formula; symmetry; system; method; volume [Å³/atom]
monoclinic ordered Ga1.5Al0.5NP; Cm; ε_[010] = -2.4%, uniaxial; DFT-PBEsol; 15.0
monoclinic Si2CGe; Cm; under biaxial strain of -1% in the (001) plane; GFN1-xTB (tight binding); 18.7
trigonal ordered Sn0.5Ge0.5Se2; P-3m1; under biaxial strain of +2% in the (0001) plane; PBE+D3(BJ); 23.9
hexagonal NiMnP; P-62m; under biaxial strain of -0.8% in the (11-20) plane; PET-OMat-S (machine-learned potential); 11.2
tetragonal ordered Mg0.5Cd0.5Te; P-4m2; -; DFT-PBE; 35.1
rhombohedral Zn2Mg5O7; R-3m; ε_[11-20] = +4.5%, uniaxial; DFT-PBEsol; 9.7
trigonal ordered Mg0.25Zn0.75O; P3m1; under biaxial strain of +0.5% in the (0001) plane; PBEsol+D3; 11.7
zinc blende tin carbide; -; -; PET-OMat-S (machine-learned potential); 16.4